{"formula": "α-cristobalite SiO2(101) with 4.9 single silanols per nm²", "case": "reaction O-Mn(iPr-amd)* + NH3 → O-Mn(NH2)* + HiPr-amd (co-reactant's ligand exchange; following O-H* + Mn(iPr-amd)2 → O-Mn(iPr-amd)* + HiPr-amd; the grafted Mn is bonded to one O and one OH of the surface; iPr-amd = N,N'-diisopropylacetamidinato), 1.63 nm² cell", "xc": "r²SCAN+rVV10", "remark": "other bonds change too", "zero-point vibrational contribution to the energy of reaction, from isolated reactants to isolated products [eV]": 0.20}
{"formula": "aqueous conversion of [Fe(C3H2O4)(OH)(H2O)2]⁻ (trigonal bipyramidal, quintet, ligand bound by 2 carboxyl O) to [Fe(C3H2O4)(OH)(H2O)3]⁻ (trigonal bipyramidal, quintet, ligand bound by 1 carboxyl O)", "case": "balanced by liquid water; ligand, in any protonation state: malonate", "xc": "PBE0-D3(BJ)/SMD//B3LYP-D4 with no outer waters", "remark": "not checked against measurements", "standard free energy change ΔG° at 25 °C [kJ mol⁻¹]": 27.5}